DFT results

Zr-site Al in ordered Hf0.5Zr0.5O2 in Pc, monoclinic (orthorhombic (polar), alternately stacked (001) planes of Hf and Zr, defect charge -1, C1 point symmetry) was studied in HSE06 at r²SCAN's lattice, where its mean distance from Al to 3 O neighbours (for the defect's Al, 96-site cell, one k-point) equals 1.935 Å. Al on Y's site next to Zr on Y's site in cubic Y2O3 in Ia-3 (charge +1, C1 symmetry) was studied in RPBE at r²SCAN's lattice (remark: the structure may be metastable in r2SCAN), where its mean distance from Al to 3 O neighbours (for the defect's Al) equals 1.844 Å.